{"compound": "substitutional Zr on the W site with an adjacent H adatom in freestanding single-layer 2H-WSe2", "method": "rev-vdW-DF2", "remark": "the same atoms are lower as another defect; not checked against measurements", "binding energy (positive if they attract) (between neutral defects) [eV]": 1.54}
{"compound": "Nb on Mo's site beside N on S's site in free-standing monolayer 2H-MoS2", "method": "r2SCAN+rVV10", "remark": "not checked against measurements", "binding energy (positive if they attract) (between neutral defects) [eV]": 0.42}
{"compound": "Mn on W's site beside a vacancy of S in free-standing monolayer 2H-WS2", "method": "rev-vdW-DF2", "remark": "its spin or shape changed in this method; not checked against measurements", "binding energy (positive if they attract) (between neutral defects) [eV]": 0.92}